Relaxed structures from a DFT study of Mg substituting for W at the (211) twin boundary in C11b WSi2

They can include metastable forms and reference structures, such as a clean host or a free molecule. Learned potentials proposed many of the starting structures, and made any amorphous part.

A periodic cell (1 Mg, 108 Si and 53 W atoms), relaxed in r2SCAN with the first 27 atoms held:
162
Lattice="9.3358 3.9674 0 -2.8725 7.9348 0 0 0 25.8618" pbc="T T T"
W 0.801 2.884 0
Si 3.208 4.11 0
Si 0.976 5.38 0
Si 8.158 5.38 0
W 2.955 6.852 0
Si -1.82 8.077 0
Si 5.362 8.077 0
Si 3.13 9.347 0
W 5.109 10.819 0
Si 2.856 1.69 1.214
Si 5.011 5.657 1.214
Si 7.165 9.625 1.214
W 5.042 3.079 1.57
W 0.015 7.047 1.57
W 7.197 7.046 1.57
Si 0.013 4.447 1.991
Si 7.195 4.447 1.991
Si 2.168 8.414 1.991
Si 0.013 4.447 23.871
Si 7.195 4.447 23.871
Si 2.168 8.414 23.871
W 5.042 3.079 24.292
W 0.015 7.047 24.292
W 7.197 7.046 24.292
Si 2.856 1.69 24.648
Si 5.011 5.657 24.648
Si 7.165 9.625 24.648
Si 0.04 1.905 2.443
Si 2.194 5.872 2.443
Si 4.349 9.839 2.443
W 2.15 3.312 2.958
W 4.303 7.279 2.955
W 6.459 11.247 2.96
Si 4.292 4.707 3.423
Si -0.733 8.675 3.425
Si 6.446 8.674 3.423
Si 4.324 2.172 3.859
Si -0.702 6.14 3.861
Si 6.476 6.14 3.861
W -0.708 3.567 4.338
W 6.47 3.566 4.34
W 1.443 7.533 4.338
Si 1.44 4.981 4.837
Si 8.625 4.982 4.837
Si 3.597 8.946 4.839
Si 1.456 2.44 5.267
Si 3.611 6.405 5.26
Si 5.766 10.374 5.266
W 3.61 3.836 5.77
W -1.411 7.806 5.781
W 5.763 7.799 5.766
Si -1.425 5.231 6.23
Si 5.755 5.231 6.232
Si 0.737 9.2 6.228
Si 5.762 2.697 6.699
Si 0.745 6.658 6.7
Si 7.914 6.663 6.691
W 0.729 4.093 7.156
W 7.906 4.097 7.15
W 2.889 8.054 7.153
Si 0.728 1.525 7.66
Si 2.881 5.487 7.663
Si 5.036 9.458 7.651
Si 2.891 2.934 8.091
Si -2.135 6.912 8.092
Si 5.041 6.905 8.098
W 5.039 4.335 8.62
W 0.035 8.325 8.608
W 7.186 8.329 8.582
Si 2.185 9.694 9.024
Si 0.012 5.75 9.064
Si 7.198 5.762 9.057
Si 0.046 3.209 9.5
Si 7.237 3.23 9.487
Si 2.202 7.166 9.523
W 0.032 0.658 9.94
W 2.194 4.595 9.946
W 4.326 8.601 9.951
Si 2.139 2.041 10.517
Si 4.278 6.037 10.524
Si 6.464 10.005 10.479
Si -0.717 7.459 10.925
Si 6.468 7.45 10.931
Si 4.319 3.514 10.981
W -0.728 4.826 11.343
W 6.501 4.861 11.346
Mg 1.695 8.696 11.612
Si -0.683 2.273 11.705
Si 1.424 6.111 11.715
Si 3.852 10.306 11.738
W 1.304 1.091 12.933
Si 3.272 2.569 12.894
Si -1.679 6.527 12.906
Si 5.533 6.491 12.9
Si 1.068 3.825 12.996
Si 8.311 3.836 13.03
W 3.496 5.069 12.98
W 5.71 8.994 12.96
Si 3.482 7.706 13.523
Si -0.739 2.283 14.145
Si 1.408 6.273 14.103
Si 3.48 10.239 14.053
W -0.761 4.866 14.506
W 6.418 4.861 14.523
W 1.382 8.849 14.532
Si 4.257 3.498 14.937
Si 6.453 7.441 14.94
Si -0.759 7.47 14.924
Si 2.08 2.076 15.371
Si 4.26 6.019 15.412
Si 6.394 9.999 15.366
W -0.025 0.651 15.885
W 2.129 4.638 15.893
W 4.276 8.582 15.851
Si 7.169 3.217 16.342
Si -0.007 3.231 16.36
Si 2.133 7.18 16.38
Si -0.037 5.767 16.797
Si 7.153 5.758 16.806
Si 2.121 9.732 16.808
W 5.006 4.361 17.287
W -0.028 8.337 17.277
W 7.152 8.338 17.277
Si 2.849 2.959 17.766
Si -2.173 6.923 17.768
Si 5.007 6.926 17.768
Si 0.688 1.529 18.203
Si 2.845 5.493 18.209
Si 5.007 9.463 18.222
W 0.692 4.101 18.7
W 7.876 4.098 18.695
W 2.855 8.07 18.697
Si 5.729 2.702 19.17
Si 0.702 6.669 19.17
Si 7.884 6.67 19.17
Si -1.456 5.239 19.632
Si 5.725 5.238 19.633
Si 0.697 9.206 19.629
W 3.577 3.839 20.098
W -1.45 7.807 20.095
W 5.733 7.806 20.096
Si 1.429 2.443 20.596
Si 3.585 6.41 20.599
Si 5.74 10.378 20.598
Si 1.418 4.985 21.025
Si 8.6 4.984 21.023
Si 3.573 8.952 21.027
W -0.729 3.57 21.521
W 6.453 3.57 21.521
W 1.426 7.538 21.52
Si 4.306 2.175 22.002
Si -0.72 6.143 22.003
Si 6.462 6.142 22.004
Si 4.278 4.709 22.44
Si -0.749 8.677 22.439
Si 6.432 8.677 22.44
W 2.137 3.312 22.905
W 4.292 7.28 22.905
W 6.446 11.247 22.905
Si 0.031 1.905 23.416
Si 2.185 5.873 23.417
Si 4.34 9.84 23.418

A periodic cell (1 Mg, 108 Si and 53 W atoms), relaxed in r2SCAN with the first 27 atoms held:
162
Lattice="9.3358 3.9674 0 -2.8725 7.9348 0 0 0 25.8618" pbc="T T T"
W 0.801 2.884 0
Si 3.208 4.11 0
Si 0.976 5.38 0
Si 8.158 5.38 0
W 2.955 6.852 0
Si -1.82 8.077 0
Si 5.362 8.077 0
Si 3.13 9.347 0
W 5.109 10.819 0
Si 2.856 1.69 1.214
Si 5.011 5.657 1.214
Si 7.165 9.625 1.214
W 5.042 3.079 1.57
W 0.015 7.047 1.57
W 7.197 7.046 1.57
Si 0.013 4.447 1.991
Si 7.195 4.447 1.991
Si 2.168 8.414 1.991
Si 0.013 4.447 23.871
Si 7.195 4.447 23.871
Si 2.168 8.414 23.871
W 5.042 3.079 24.292
W 0.015 7.047 24.292
W 7.197 7.046 24.292
Si 2.856 1.69 24.648
Si 5.011 5.657 24.648
Si 7.165 9.625 24.648
Si 0.035 1.904 2.445
Si 2.189 5.869 2.438
Si 4.343 9.837 2.443
W 2.139 3.307 2.957
W 4.295 7.276 2.96
W 6.451 11.244 2.961
Si 4.284 4.704 3.417
Si -0.744 8.671 3.42
Si 6.438 8.672 3.425
Si 4.316 2.168 3.852
Si -0.715 6.138 3.859
Si 6.469 6.138 3.86
W 6.462 3.564 4.34
W 1.433 7.532 4.341
W -0.714 3.568 4.361
Si 1.435 4.98 4.83
Si 8.608 4.975 4.84
Si 3.581 8.944 4.84
Si 1.449 2.43 5.261
Si 3.595 6.403 5.266
Si 5.743 10.369 5.264
W 3.598 3.823 5.756
W -1.44 7.798 5.771
W 5.739 7.798 5.767
Si -1.45 5.23 6.231
Si 5.737 5.227 6.223
Si 0.71 9.191 6.228
Si 5.739 2.684 6.694
Si 0.72 6.654 6.695
Si 7.892 6.654 6.698
W 0.723 4.089 7.178
W 7.871 4.087 7.171
W 2.862 8.04 7.176
Si 2.878 5.469 7.616
Si 0.709 1.511 7.659
Si 5.014 9.45 7.659
Si 2.886 2.936 8.068
Si -2.16 6.906 8.087
Si 5.026 6.903 8.094
W 5.004 4.351 8.61
W 0.015 8.306 8.591
W 7.166 8.322 8.573
Si -0.057 5.74 9.046
Si 7.178 5.749 9.073
Si 2.152 9.711 9.075
Si -0.035 3.204 9.477
Si 7.217 3.208 9.522
Si 2.188 7.195 9.553
W 0.018 0.639 9.957
W 4.328 8.576 9.964
Mg 2.14 4.544 10.115
Si 2.13 1.977 10.478
Si 4.332 6.024 10.54
Si 6.43 9.99 10.483
Si -0.72 7.445 10.945
Si 6.463 7.443 10.93
Si 4.435 3.468 10.99
W -0.736 4.841 11.344
W 6.507 4.848 11.373
W 1.445 8.825 11.374
Si -0.654 2.286 11.711
Si 3.656 10.194 11.742
Si 1.422 6.29 11.841
W 1.351 1.096 12.934
Si 3.318 2.587 12.908
W 3.558 5.082 12.933
Si -1.679 6.538 12.934
Si 5.535 6.53 12.929
W 5.694 9.019 12.928
Si 8.303 3.822 12.963
Si 1.099 3.86 12.995
Si 3.282 7.803 13.009
Si -0.708 2.289 14.148
Si 3.591 10.228 14.143
Si 1.417 6.296 14.157
W -0.753 4.866 14.51
W 6.456 4.864 14.511
W 1.401 8.854 14.529
Si 4.295 3.495 14.919
Si -0.737 7.472 14.938
Si 6.452 7.464 14.936
Si 2.118 2.079 15.387
Si 4.268 6.036 15.37
Si 6.422 10.009 15.386
W 0.007 0.665 15.891
W 2.155 4.637 15.877
W 4.314 8.599 15.882
Si 0.016 3.237 16.361
Si 7.2 3.234 16.36
Si 2.169 7.21 16.36
Si -0.012 5.774 16.802
Si 7.171 5.77 16.801
Si 2.143 9.745 16.802
W 5.022 4.378 17.278
W -0.007 8.345 17.288
W 7.176 8.343 17.28
Si 2.873 2.964 17.771
Si -2.154 6.928 17.776
Si 5.027 6.928 17.771
Si 0.708 1.537 18.205
Si 2.862 5.503 18.199
Si 5.016 9.469 18.204
W 0.712 4.108 18.7
W 7.893 4.106 18.701
W 2.867 8.075 18.701
Si 5.745 2.708 19.168
Si 0.718 6.676 19.169
Si 7.899 6.675 19.169
Si -1.443 5.244 19.633
Si 5.738 5.244 19.631
Si 0.711 9.213 19.632
W 3.59 3.845 20.096
W -1.438 7.811 20.099
W 5.745 7.811 20.097
Si 1.441 2.448 20.597
Si 3.595 6.414 20.596
Si 5.749 10.382 20.597
Si 1.429 4.99 21.024
Si 8.61 4.989 21.025
Si 3.583 8.957 21.024
W -0.72 3.574 21.521
W 6.461 3.574 21.522
W 1.434 7.542 21.522
Si 4.314 2.178 22.002
Si -0.714 6.146 22.002
Si 6.468 6.145 22.002
Si 4.284 4.713 22.439
Si -0.743 8.68 22.44
Si 6.438 8.68 22.44
W 2.142 3.316 22.906
W 4.296 7.283 22.906
W 6.451 11.25 22.906
Si 0.034 1.907 23.417
Si 2.188 5.874 23.417
Si 4.342 9.842 23.417

A periodic cell (1 Mg, 108 Si and 53 W atoms), relaxed in r2SCAN with the first 27 atoms held:
162
Lattice="9.3358 3.9674 0 -2.8725 7.9348 0 0 0 25.8618" pbc="T T T"
W 0.801 2.884 0
Si 3.208 4.11 0
Si 0.976 5.38 0
Si 8.158 5.38 0
W 2.955 6.852 0
Si -1.82 8.077 0
Si 5.362 8.077 0
Si 3.13 9.347 0
W 5.109 10.819 0
Si 2.856 1.69 1.214
Si 5.011 5.657 1.214
Si 7.165 9.625 1.214
W 5.042 3.079 1.57
W 0.015 7.047 1.57
W 7.197 7.046 1.57
Si 0.013 4.447 1.991
Si 7.195 4.447 1.991
Si 2.168 8.414 1.991
Si 0.013 4.447 23.871
Si 7.195 4.447 23.871
Si 2.168 8.414 23.871
W 5.042 3.079 24.292
W 0.015 7.047 24.292
W 7.197 7.046 24.292
Si 2.856 1.69 24.648
Si 5.011 5.657 24.648
Si 7.165 9.625 24.648
Si 0.035 1.904 2.441
Si 2.19 5.871 2.439
Si 4.345 9.84 2.441
W 2.144 3.313 2.951
W 4.298 7.28 2.953
W 6.451 11.247 2.953
Si 4.286 4.709 3.419
Si -0.742 8.676 3.419
Si 6.439 8.676 3.42
Si 4.316 2.174 3.855
Si -0.713 6.14 3.856
Si 6.469 6.141 3.858
W -0.719 3.568 4.335
W 6.464 3.569 4.338
W 1.436 7.535 4.333
Si 1.431 4.982 4.83
Si 8.612 4.984 4.835
Si 3.585 8.95 4.832
Si 1.443 2.44 5.257
Si 3.598 6.407 5.258
Si 5.753 10.375 5.263
W 3.594 3.836 5.756
W -1.435 7.802 5.756
W 5.748 7.803 5.76
Si -1.441 5.233 6.225
Si 5.742 5.235 6.228
Si 0.716 9.2 6.216
Si 5.75 2.7 6.687
Si 0.722 6.659 6.679
Si 7.902 6.668 6.69
W 0.716 4.095 7.149
W 2.869 8.062 7.149
W 7.898 4.1 7.162
Si 0.715 1.527 7.642
Si 2.865 5.49 7.648
Si 5.017 9.458 7.655
Si 2.878 2.95 8.073
Si -2.147 6.912 8.085
Si 5.028 6.917 8.08
W 5.021 4.365 8.575
W 0.007 8.32 8.553
W 7.176 8.335 8.579
Si 2.145 9.727 9.041
Si -0.009 5.751 9.055
Si 7.168 5.764 9.061
Si 0.018 3.215 9.508
Si 7.197 3.222 9.506
Si 2.171 7.183 9.488
W 0.013 0.657 9.938
W 2.16 4.61 9.963
W 4.307 8.588 9.959
Si 2.134 2.03 10.395
Si 4.27 6.025 10.472
Si 6.427 9.992 10.476
Si 4.284 3.485 10.935
Si -0.73 7.439 10.905
Si 6.448 7.449 10.927
W 6.42 4.849 11.347
W 1.409 8.817 11.317
W -0.721 4.83 11.358
Si -0.779 2.273 11.743
Si 1.455 6.255 11.71
Si 3.547 10.183 11.707
Mg 1.244 1.055 12.931
Si 3.28 2.541 12.931
Si 8.061 3.661 12.932
Si 1.155 3.906 12.931
W 3.522 5.055 12.931
Si -1.698 6.482 12.931
Si 5.469 6.522 12.931
Si 3.226 7.796 12.932
W 5.669 9.002 12.931
Si -0.781 2.273 14.119
Si 1.453 6.254 14.153
Si 3.546 10.183 14.155
W -0.723 4.83 14.505
W 6.419 4.849 14.515
W 1.408 8.817 14.545
Si 4.282 3.485 14.927
Si 6.447 7.449 14.935
Si -0.731 7.438 14.957
Si 4.268 6.025 15.39
Si 6.425 9.992 15.386
Si 2.132 2.03 15.467
W 0.011 0.657 15.925
W 2.159 4.61 15.9
W 4.306 8.587 15.903
Si 0.016 3.215 16.355
Si 7.196 3.222 16.357
Si 2.169 7.183 16.374
Si -0.01 5.751 16.807
Si 7.167 5.764 16.801
Si 2.143 9.727 16.821
W 5.02 4.365 17.288
W 0.005 8.319 17.309
W 7.174 8.335 17.283
Si 2.877 2.95 17.789
Si -2.149 6.912 17.777
Si 5.027 6.917 17.782
Si 0.714 1.527 18.22
Si 2.864 5.49 18.215
Si 5.016 9.458 18.208
W 0.715 4.095 18.714
W 7.897 4.1 18.7
W 2.868 8.062 18.713
Si 5.749 2.7 19.175
Si 0.721 6.659 19.183
Si 7.901 6.668 19.172
Si -1.442 5.233 19.637
Si 5.741 5.235 19.634
Si 0.716 9.2 19.646
W 3.593 3.836 20.106
W -1.436 7.802 20.106
W 5.747 7.803 20.102
Si 1.443 2.44 20.605
Si 3.598 6.407 20.603
Si 5.753 10.376 20.599
Si 1.43 4.982 21.032
Si 8.612 4.984 21.027
Si 3.585 8.95 21.03
W -0.719 3.568 21.527
W 6.464 3.569 21.524
W 1.436 7.535 21.529
Si 4.315 2.174 22.007
Si -0.713 6.14 22.006
Si 6.469 6.141 22.004
Si 4.286 4.709 22.443
Si -0.743 8.676 22.443
Si 6.439 8.677 22.441
W 2.144 3.313 22.911
W 4.298 7.28 22.91
W 6.451 11.247 22.908
Si 0.035 1.904 23.421
Si 2.191 5.871 23.423
Si 4.345 9.84 23.421

A slab (1 Mg, 108 Si and 53 W atoms), relaxed in r2SCAN with the first 27 atoms held:
162
Lattice="9.3358 3.9674 0 -2.8725 7.9348 0 0 0 38.05" pbc="T T F"
Si 0.029 4.459 16.328
Si 7.211 4.459 16.328
Si 2.183 8.426 16.328
W 5.057 3.091 16.752
W 0.03 7.058 16.752
W 7.212 7.058 16.752
Si 2.868 1.698 17.099
Si 5.023 5.665 17.099
Si 7.177 9.633 17.099
W 0.805 2.892 18.322
Si 3.208 4.113 18.301
Si 0.98 5.388 18.327
Si 8.161 5.387 18.327
W 2.959 6.859 18.322
Si -1.819 8.081 18.301
Si 5.363 8.081 18.301
Si 3.134 9.355 18.327
W 5.113 10.826 18.322
Si 2.838 1.694 19.545
Si 4.993 5.662 19.545
Si 7.147 9.629 19.545
W 5.024 3.082 19.888
W -0.003 7.05 19.888
W 7.179 7.05 19.888
Si 0.002 4.45 20.311
Si 7.183 4.449 20.311
Si 2.156 8.417 20.311
Si 1.235 6.332 6.495
Si 8.416 6.332 6.495
Si 3.389 10.3 6.495
W -0.725 4.819 7.057
W 6.456 4.819 7.057
W 1.429 8.787 7.057
Si 4.274 3.494 7.413
Si -0.753 7.462 7.413
Si 6.428 7.462 7.413
Si 2.178 2.005 7.846
Si 4.332 5.973 7.846
Si 6.487 9.94 7.846
W 0.004 0.66 8.361
W 2.158 4.627 8.361
W 4.313 8.595 8.361
Si 0.028 3.203 8.73
Si 7.209 3.203 8.73
Si 2.182 7.17 8.73
Si 0.004 5.776 9.274
Si 7.186 5.776 9.274
Si 2.159 9.743 9.274
W 5.041 4.364 9.784
W 0.014 8.332 9.784
W 7.196 8.332 9.784
Si 2.884 2.96 10.198
Si -2.143 6.927 10.198
Si 5.039 6.927 10.198
Si 0.731 1.537 10.644
Si 2.885 5.504 10.645
Si 5.04 9.472 10.644
W 0.737 4.106 11.155
W 7.918 4.106 11.155
W 2.892 8.074 11.155
Si 5.769 2.704 11.622
Si 0.742 6.672 11.621
Si 7.923 6.672 11.621
Si -1.421 5.253 12.089
Si 5.761 5.253 12.089
Si 0.734 9.22 12.089
W 3.608 3.849 12.567
W -1.419 7.816 12.567
W 5.763 7.816 12.567
Si 1.462 2.45 13.047
Si 3.616 6.418 13.047
Si 5.771 10.385 13.047
Si 1.448 4.995 13.471
Si 8.629 4.995 13.471
Si 3.602 8.962 13.471
W -0.699 3.582 13.981
W 6.483 3.582 13.981
W 1.456 7.549 13.981
Si 4.332 2.186 14.457
Si -0.694 6.153 14.457
Si 6.487 6.153 14.457
Si 4.301 4.723 14.888
Si -0.726 8.69 14.888
Si 6.455 8.69 14.888
W 2.158 3.325 15.371
W 4.313 7.293 15.372
W 6.467 11.26 15.372
Si 0.05 1.916 15.87
Si 2.204 5.883 15.87
Si 4.358 9.851 15.87
Si 0.023 1.909 20.769
Si 2.177 5.877 20.769
Si 4.332 9.844 20.769
W 2.13 3.317 21.281
W 4.284 7.284 21.281
W 6.437 11.251 21.28
Si 6.425 8.68 21.75
Si 4.271 4.711 21.751
Si -0.757 8.679 21.75
Si 4.303 2.175 22.183
Si -0.725 6.143 22.184
Si 6.457 6.143 22.183
W -0.732 3.571 22.659
W 6.45 3.571 22.659
W 1.422 7.538 22.658
Si 1.415 4.987 23.165
Si 8.598 4.988 23.169
Si 3.57 8.954 23.165
Si 1.431 2.444 23.589
Si 3.585 6.41 23.589
Si 5.74 10.379 23.59
W 3.58 3.839 24.09
W -1.45 7.808 24.084
W 5.736 7.807 24.087
Si -1.453 5.238 24.559
Si 5.733 5.238 24.553
Si 0.702 9.204 24.56
Si 5.733 2.698 25.024
Si 0.703 6.667 25.027
Si 7.885 6.668 25.027
W 0.7 4.103 25.482
W 7.885 4.1 25.491
W 2.862 8.062 25.477
Si 0.714 1.54 25.963
Si 2.855 5.497 25.963
Si 5.014 9.467 25.961
Si 2.851 2.948 26.443
Si -2.159 6.918 26.429
Si 5.014 6.918 26.428
W 5.011 4.356 26.891
W -0.005 8.319 26.888
W 7.158 8.323 26.898
Si -0.04 5.758 27.417
Si 7.159 5.757 27.409
Si 2.136 9.712 27.386
Si -0.025 3.21 27.853
Si 7.152 3.204 27.863
Si 2.13 7.163 27.851
W -0.018 0.648 28.259
W 2.122 4.594 28.301
W 4.273 8.572 28.28
Si 2.104 2.027 28.826
Si 4.301 6.027 28.794
Si 6.433 9.993 28.776
Si 4.266 3.482 29.187
Si -0.733 7.436 29.31
Si 6.458 7.418 29.323
W -0.757 4.912 29.706
W 6.471 4.873 29.702
W 1.418 8.848 29.671
Si -0.712 2.257 30.186
Si 1.429 6.255 30.235
Si 3.652 10.233 30.269
Si 8.665 3.76 30.641
Si 3.561 7.694 30.637
Si 1.37 3.83 30.714
W 3.591 5.072 30.988
W 5.739 9.053 31
Mg 1.808 1.11 31.492
Si 4.271 2.724 31.453
Si 5.521 6.6 31.607
Si -1.602 6.399 31.734

A slab (1 Mg, 108 Si and 53 W atoms), relaxed in r2SCAN with the first 27 atoms held:
162
Lattice="9.3358 3.9674 0 -2.8725 7.9348 0 0 0 38.05" pbc="T T F"
Si 0.029 4.459 16.328
Si 7.211 4.459 16.328
Si 2.183 8.426 16.328
W 5.057 3.091 16.752
W 0.03 7.058 16.752
W 7.212 7.058 16.752
Si 2.868 1.698 17.099
Si 5.023 5.665 17.099
Si 7.177 9.633 17.099
W 0.805 2.892 18.322
Si 3.208 4.113 18.301
Si 0.98 5.388 18.327
Si 8.161 5.387 18.327
W 2.959 6.859 18.322
Si -1.819 8.081 18.301
Si 5.363 8.081 18.301
Si 3.134 9.355 18.327
W 5.113 10.826 18.322
Si 2.838 1.694 19.545
Si 4.993 5.662 19.545
Si 7.147 9.629 19.545
W 5.024 3.082 19.888
W -0.003 7.05 19.888
W 7.179 7.05 19.888
Si 0.002 4.45 20.311
Si 7.183 4.449 20.311
Si 2.156 8.417 20.311
Si 1.254 6.219 6.458
Si 8.4 6.314 6.485
Si 3.8 10.293 6.627
W -0.719 4.811 7.073
W 6.463 4.79 7.054
Si 4.283 3.532 7.417
Si 6.441 7.463 7.403
Si -0.7 7.415 7.47
Si 4.337 5.986 7.838
Si 6.516 9.955 7.822
Si 2.187 2.061 7.956
W 2.13 4.665 8.346
W 0.065 0.669 8.357
W 4.328 8.601 8.381
Si 2.122 7.266 8.553
Si 0.014 3.204 8.751
Si 7.219 3.242 8.825
Si 2.132 9.721 9.157
Si 0.012 5.771 9.293
Si 7.193 5.769 9.262
W 5.031 4.359 9.769
W 0.019 8.339 9.778
W 7.18 8.321 9.777
Si 2.886 2.973 10.234
Si -2.148 6.923 10.201
Si 5.032 6.916 10.214
Si 2.866 5.539 10.617
Si 0.731 1.544 10.653
Si 5.03 9.469 10.664
W 0.73 4.11 11.161
W 7.917 4.111 11.163
W 2.899 8.08 11.171
Si 5.758 2.701 11.599
Si 0.754 6.68 11.625
Si 7.92 6.672 11.63
Si -1.422 5.251 12.093
Si 5.756 5.252 12.093
Si 0.748 9.227 12.084
W 3.605 3.859 12.566
W -1.413 7.82 12.555
W 5.772 7.815 12.572
Si 3.614 6.425 13.042
Si 1.465 2.454 13.053
Si 5.774 10.387 13.052
Si 1.449 5 13.474
Si 8.632 4.996 13.479
Si 3.6 8.963 13.462
W -0.695 3.582 13.984
W 6.483 3.582 13.98
W 1.451 7.551 13.988
Si 4.333 2.189 14.456
Si -0.692 6.155 14.456
Si 6.487 6.154 14.458
Si 4.302 4.725 14.89
Si -0.723 8.691 14.887
Si 6.455 8.69 14.891
W 2.16 3.327 15.374
W 4.313 7.295 15.372
W 6.469 11.261 15.372
Si 0.051 1.918 15.873
Si 2.204 5.886 15.87
Si 4.358 9.851 15.87
Si 0.023 1.909 20.769
Si 2.178 5.877 20.769
Si 4.332 9.844 20.77
W 2.131 3.317 21.281
W 4.285 7.285 21.282
W 6.439 11.252 21.281
Si 4.272 4.713 21.75
Si -0.756 8.68 21.75
Si 6.426 8.68 21.751
Si 4.303 2.176 22.183
Si -0.724 6.143 22.184
Si 6.457 6.144 22.185
W -0.732 3.572 22.657
W 6.449 3.572 22.658
W 1.422 7.539 22.657
Si 1.416 4.989 23.166
Si 8.597 4.989 23.166
Si 3.57 8.957 23.166
Si 1.432 2.444 23.589
Si 3.586 6.412 23.59
Si 5.742 10.379 23.589
W 3.582 3.842 24.088
W -1.446 7.809 24.088
W 5.736 7.81 24.088
Si -1.45 5.239 24.563
Si 5.73 5.24 24.563
Si 0.704 9.207 24.561
Si 5.732 2.701 25.027
Si 0.706 6.666 25.027
Si 7.886 6.667 25.028
W 0.704 4.1 25.477
W 7.882 4.101 25.478
W 2.856 8.067 25.479
Si 0.707 1.536 25.961
Si 2.863 5.501 25.958
Si 5.015 9.472 25.963
Si 2.865 2.953 26.435
Si -2.164 6.922 26.432
Si 5.018 6.923 26.434
W 5.013 4.357 26.906
W -0.01 8.323 26.902
W 7.169 8.325 26.902
Si -0.017 5.752 27.407
Si 7.158 5.755 27.408
Si 2.136 9.723 27.401
Si -0.021 3.209 27.852
Si 7.157 3.216 27.86
Si 2.136 7.178 27.86
W -0.022 0.646 28.268
W 2.138 4.605 28.268
W 4.287 8.587 28.269
Si 2.133 2.05 28.787
Si 4.28 6.024 28.782
Si 6.429 9.993 28.779
Si 4.305 3.444 29.345
Si -0.738 7.43 29.303
Si 6.45 7.424 29.326
W -0.748 4.881 29.684
W 6.434 4.883 29.691
W 1.427 8.836 29.701
Si -0.75 2.27 30.201
Si 1.442 6.197 30.199
Si 3.592 10.205 30.201
Si 1.355 3.722 30.623
Si 3.527 7.703 30.645
Si 8.541 3.756 30.652
W 1.365 1.124 30.998
W 3.55 5.08 31.002
W 5.701 9.037 31.004
Si -1.684 6.559 31.539
Si 5.492 6.591 31.587
Si 3.296 2.662 31.67
Mg 0.707 7.886 32.248

A slab (108 Si and 54 W atoms), relaxed in r2SCAN with the first 27 atoms held:
162
Lattice="9.3358 3.9674 0 -2.8725 7.9348 0 0 0 38.05" pbc="T T F"
Si 0.029 4.459 16.328
Si 7.211 4.459 16.328
Si 2.183 8.426 16.328
W 5.057 3.091 16.752
W 0.03 7.058 16.752
W 7.212 7.058 16.752
Si 2.868 1.698 17.099
Si 5.023 5.665 17.099
Si 7.177 9.633 17.099
W 0.805 2.892 18.322
Si 3.208 4.113 18.301
Si 0.98 5.388 18.327
Si 8.161 5.387 18.327
W 2.959 6.859 18.322
Si -1.819 8.081 18.301
Si 5.363 8.081 18.301
Si 3.134 9.355 18.327
W 5.113 10.826 18.322
Si 2.838 1.694 19.545
Si 4.993 5.662 19.545
Si 7.147 9.629 19.545
W 5.024 3.082 19.888
W -0.003 7.05 19.888
W 7.179 7.05 19.888
Si 0.002 4.45 20.311
Si 7.183 4.449 20.311
Si 2.156 8.417 20.311
Si 1.257 6.212 6.46
Si 8.401 6.308 6.484
Si 3.795 10.287 6.628
W -0.718 4.806 7.073
W 6.464 4.785 7.054
Si 4.284 3.526 7.417
Si 6.442 7.458 7.403
Si -0.702 7.408 7.47
Si 4.338 5.981 7.838
Si 6.516 9.949 7.823
Si 2.189 2.057 7.957
W 2.132 4.659 8.347
W 0.066 0.664 8.357
W 4.33 8.596 8.381
Si 2.123 7.261 8.552
Si 0.015 3.2 8.751
Si 7.221 3.237 8.824
Si 2.134 9.716 9.158
Si 0.013 5.766 9.293
Si 7.194 5.764 9.262
W 5.032 4.354 9.769
W 0.02 8.334 9.778
W 7.181 8.316 9.776
Si 2.887 2.968 10.234
Si -2.146 6.918 10.201
Si 5.033 6.912 10.214
Si 2.867 5.534 10.617
Si 0.732 1.539 10.653
Si 5.031 9.465 10.663
W 0.731 4.106 11.161
W 7.918 4.107 11.163
W 2.9 8.076 11.17
Si 5.759 2.697 11.6
Si 0.754 6.676 11.625
Si 7.921 6.668 11.63
Si -1.422 5.248 12.092
Si 5.756 5.248 12.093
Si 0.748 9.223 12.084
W 3.605 3.855 12.566
W -1.412 7.816 12.555
W 5.773 7.812 12.572
Si 3.614 6.422 13.042
Si 1.465 2.451 13.053
Si 5.774 10.384 13.051
Si 1.449 4.997 13.474
Si 8.632 4.993 13.479
Si 3.6 8.96 13.462
W -0.695 3.58 13.984
W 6.483 3.579 13.98
W 1.452 7.548 13.988
Si 4.333 2.188 14.456
Si -0.692 6.153 14.456
Si 6.487 6.152 14.458
Si 4.302 4.723 14.89
Si -0.723 8.69 14.887
Si 6.455 8.688 14.891
W 2.16 3.325 15.373
W 4.313 7.294 15.371
W 6.469 11.26 15.372
Si 0.051 1.916 15.873
Si 2.204 5.885 15.87
Si 4.358 9.85 15.869
Si 0.022 1.908 20.769
Si 2.178 5.877 20.768
Si 4.331 9.844 20.771
W 2.131 3.317 21.28
W 4.284 7.284 21.283
W 6.437 11.25 21.282
Si -0.757 8.678 21.748
Si 4.272 4.713 21.75
Si 6.424 8.678 21.752
Si 4.303 2.176 22.181
Si -0.725 6.142 22.182
Si 6.456 6.143 22.187
W -0.732 3.57 22.658
W 6.447 3.571 22.659
W 1.422 7.538 22.656
Si 1.416 4.987 23.163
Si 8.594 4.987 23.169
Si 3.569 8.954 23.169
Si 1.431 2.442 23.584
Si 3.586 6.41 23.59
Si 5.738 10.377 23.591
W 3.582 3.843 24.09
W -1.447 7.806 24.084
W 5.732 7.806 24.093
Si 0.706 9.208 24.549
Si -1.455 5.234 24.557
Si 5.728 5.24 24.571
Si 5.732 2.704 25.026
Si 0.708 6.662 25.017
Si 7.881 6.663 25.03
W 0.703 4.097 25.475
W 7.878 4.098 25.483
W 2.857 8.063 25.483
Si 0.707 1.532 25.953
Si 2.863 5.499 25.971
Si 5.007 9.466 25.974
Si 2.858 2.963 26.436
Si -2.171 6.91 26.42
Si 5.01 6.921 26.454
W 5.009 4.359 26.922
W -0.005 8.322 26.88
W 7.162 8.318 26.897
Si -0.005 5.741 27.382
Si 7.152 5.755 27.422
Si 2.144 9.725 27.353
Si -0.018 3.195 27.845
Si 7.16 3.216 27.87
Si 2.127 7.168 27.886
W -0.022 0.64 28.256
W 2.131 4.605 28.29
W 4.264 8.58 28.304
Si 2.145 2.062 28.746
Si 4.251 6.031 28.843
Si 6.418 9.979 28.785
Si -0.78 7.392 29.177
Si 6.452 7.421 29.35
Si 4.303 3.469 29.356
W -0.759 4.856 29.641
W 6.445 4.877 29.725
W 1.41 8.845 29.711
Si -0.716 2.243 30.225
Si 3.65 10.226 30.194
Si 1.299 6.122 30.441
Si 1.374 3.649 30.637
Si 8.672 3.756 30.679
Si 3.538 7.748 30.829
W 1.558 1.074 30.95
W 5.747 9.068 31.028
W 3.527 5.109 31.056
Si -1.285 6.499 31.585
Si 5.572 6.569 31.569
Si 3.498 2.67 31.777
W 0.87 8.108 32.005
